Calculated properties

r²SCAN predicts that pyrochlore Cd$_2$Sb$_2$O$_7$ (at 600 kelvin) has a phonon frequency below which 50% of the heat is carried for a grain size of 100 nm of 76 cm^-1 and a phonon frequency below which 90% of the heat is carried for a grain size of 100 nm of 371 cm^-1.
r²SCAN+U predicts that tetragonal barium samarium manganese oxide Ba$_5$Sm$_8$Mn$_4$O$_{21}$ (I4/m) (at 600 kelvin) has a phonon frequency below which 50% of the heat is carried for a grain size of 100 nm of 47 cm^-1 and a phonon frequency below which 90% of the heat is carried for a grain size of 100 nm of 298 cm^-1.
r²SCAN+U gives monoclinic calcium tantalum molybdenum oxide Ca$_2$TaMoO$_6$ (P2$_1$/c) (at 300 kelvin) a phonon frequency below which 50% of the heat is carried for a grain size of 100 nm of 84 cm^-1 and a phonon frequency below which 90% of the heat is carried for a grain size of 100 nm of 291 cm^-1.
r²SCAN predicts that cubic perovskite cesium cadmium fluoride (300 K) has a phonon frequency below which 50% of the heat is carried for a grain size of 100 nm of 85 cm^-1 and a phonon frequency below which 90% of the heat is carried for a grain size of 100 nm of 207 cm^-1.